monoclinic Ta4SeS11 in Pm / MVS / strong-absorption onset (α = 10 μm⁻¹) 1.694 eV / reflectivity at 589 nm 37.74 % / RI at 589 nm 4.035 / extinction coefficient κ (λ = 589 nm) 0.757 / RI at 193 nm 2.111 / extinction coefficient κ (λ = 193 nm) 2.181
α-NiMoO4 in C2/m, Cr substituting for Ni (site 2 of 2), 1 in 4 / OFR2 / calculated largest spacing between adjacent energy levels near the Fermi level 1.185 eV / calculated gap between the highest occupied and lowest unoccupied levels 0.000 eV; vs experiment: undoped NiMoO4 (C2/m): optical gap 2.81 eV (powder, UV-Vis diffuse reflectance)
orthorhombic InGa2Sb3 in Cmc2_1, (110) facet, 8.6-Å-thick slab / HSE06 / ionization potential 5.06 eV
orthorhombic Ti3VSi2Ge2 in Pmmm, neutral Va_Ti (site 3 of 3), 32-site supercell / r²SCAN+SOC / density of states within about 0.4 eV of the Fermi energy 0.609 states/eV per atom
tetragonal Ag2GaBO4 in I-4, Ni_Ag (site 2 of 2), 12.5% Ni doping / LDA / net spin magnetization integrated over the cell 1.087 Bohr magnetons / largest atomic spin magnetic moment 0.995 Bohr magnetons
monoclinic AlSb in Cm, (010) facet, 8.0-Å-thick slab / PBEsol (remark: doubtful) / density of states within about 0.2 eV of the Fermi energy 0.179 states/eV per atom
cubic Na2LiCoH6 in Fm-3m, (110) facet, 7.4-Å-thick slab / SOGGA / calculated band-gap energy 1.54 eV
GeSi5N8 in I-4, neutral Si vacancy (site 1 of 2), 28-atom cell / PBEsol+D3 / net spin magnetization integrated over the cell 4 Bohr magnetons / largest atomic spin magnetic moment 0.262 Bohr magnetons
monoclinic ScNbFeSiGe in Cm / r²SCAN+rVV10 / mean atomic volume 15.5 Å^3/atom
monoclinic WP2, vanadium at the W position, 25% V doping / PBEsol+SOC / density of states within about 0.4 eV of the Fermi energy 0.382 states/eV per atom
monoclinic HfSnSe2Te2 in C2/m / PBEsol / mean atomic volume 28.0 Å^3/atom
orthorhombic InGa3AsSb3 in Pmm2, neutral Va_In, 32-site supercell / r²SCAN / average displacement of first-nearest-neighbor atoms away from the defect site -0.337 Å / largest displacement magnitude among host-lattice atoms 0.543 Å
tetragonal LaYAu4 in P4/mmm / MACE-MPA-0 (machine-learned potential) / mean atomic volume 23.0 Å^3/atom
cubic Ir4InSe8 in F-43m, (001) facet, 5.3-Å-thick slab / r²SCAN / calculated band-gap energy 0.00 eV
monoclinic Li2CaBr4 in C2/m, Te_Br (3-fold site), 1 out of 20 / r²SCAN+D3(BJ)-ATM / net spin magnetization integrated over the cell 1 Bohr magnetons / largest atomic spin magnetic moment 0.488 Bohr magnetons
tetragonal LaYGa2 in P4/mmm / r²SCAN / lattice parameter along the a axis 3.668 Å / c-axis length 7.341 Å / ρ 6.176 g/cc / average nearest-neighbor distance ⟨d_NN⟩ 3.129 Å / shortest nearest-neighbor distance 3.078 Å
monoclinic MgAuBiTe3 in P2_1/m, (110) facet, 7.8-Å-thick slab / r²SCAN / surface energy per unit area 0.11 J/m2
Hf2Ti4In2C in I4/mmm, neutral In-on-Ti antisite, 36-atom cell, from the pure elements / r²SCAN / E_form 1.07 eV
LaHS2 in P21/m, (100) surface, 15.6 Å film / HSEsol / ionization potential 6.29 eV
orthorhombic La3ScO6 in Cmc2_1, H_O (site 1 of 4), 1 out of 24 / r²SCAN (remark: doubtful: the cells may differ in a second way, such as a distortion that only some of them made, so their differences needn't come from the stated change) / substitution energy E_sub 6.20 eV
trigonal HfNbCSn in P-3m1, (11-20) facet, 6.5-Å-thick slab / PBEsol / density of states within about 0.2 eV of the Fermi energy 0.667 states/eV per atom
monoclinic Ca5As4P4 in C2/m, (010) facet, 6.0-Å-thick slab / r²SCAN / surface energy per unit area 0.68 J/m2
monoclinic BaPdO3 in C2/m, (100) facet, 19.5-Å-thick slab / MS0 / E_vac − E_CBM 1.76 eV
Th2Al2C3 in Pnnm / r²SCAN / lattice parameter along the a axis 5.434 Å / b 11.59 Å / c-axis length 3.511 Å
RbHgSbSe3 in P21/c, (001) surface, 8.4 Å film / HSE06 / surface energy per unit area 0.13 J/m2
triclinic Cu2Ga4S6IBr in P1 / PBEsol (remark: doubtful: it relaxed to a cell whose proportions differ from the given one's by over 8%) / m_h* (harmonic average over directions) 0.980 mₑ / alloy formation enthalpy from the Cm parent compounds CuGa2S3Br and CuGa2S3I -0.251 meV per atom
monoclinic K3AlO3 in C2/m / r²SCAN / calculated largest spacing between adjacent energy levels near the Fermi level 3.652 eV / calculated gap between the highest occupied and lowest unoccupied levels 3.652 eV
monoclinic Sr4SbAsBr2 in P2_1/m / MACE-MPA-0 (machine-learned potential) / formation enthalpy -1.58 eV per atom
orthorhombic Mn2Co3CuNi2 in Fmmm / PET-OMat-S (machine-learned potential) / formation enthalpy 0.03 eV per atom
hexagonal AgAuAl2O4 in P-6m2, neutral Ag_Al, 32-atom simulation cell, with respect to the elemental phases / SCAN (remark: doubtful: it includes the strain energy of another functional's geometry) / E_form 9.27 eV
cubic EuIr2 in Fd-3m / PBEsol / magnetic moment 2.07 μB per atom
monoclinic MnFeAlB2 in C2/m / PBEsol / formation enthalpy -0.46 eV per atom